At the r²SCAN level, an O atom (bonded to 1 Ga and 2 Zn at 1.81 to 1.98 Å) in InGaZnO4 (amorphous, low density, 5.24 g/cm³) (quenched structure 6, no defects) (remark: such values missed their lab check; a learned potential made the glass) shows a ¹⁷O C_Q of 5.40 MHz and an asymmetry parameter η of the electric field gradient tensor of 0.39.